Simulation summary

When a surface Ni atom (bonded to 4 Si, and to 2 C of the adsorbate; 0.2 Å above the adsorbate-free surface's top heavy atom) beside intact adsorbed CoCp(CO)2 on bare NiSi(010), in the setting Pnma, whose b is the shortest axis (coverage 0.89 per nm²) is calculated with r2SCAN on r2SCAN+rVV10 geometries (remark: the thin slab distorts; the surface is metastable, as it has a lower form; partly dissociated, with a bond stretched by over 18%; a bond of the surface opens), the Bader atomic charge q(Ni) in the electronic ground state is -0.31 e and the Bader atomic charge q(Ni) in the core-hole final state, hole charge counted is 0.04 e.

When a surface Ni atom (bonded to 6 Al and 4 Ni, and to Ga of the adsorbate; 0.2 Å below the adsorbate-free surface's top heavy atom; one of 2 alike) beside reacted GaMe3 (split into C2H6Ga (on Ni) and CH3 (on Al and Ni)) on clean NiAl(110) (1.08 nm⁻² coverage) is calculated with r2SCAN on r2SCAN+rVV10 geometries (remark: other products may be lower), the Bader atomic charge q(Ni) in the electronic ground state is -1.78 e and the Bader atomic charge q(Ni) in the core-hole final state, hole charge counted is -0.96 e.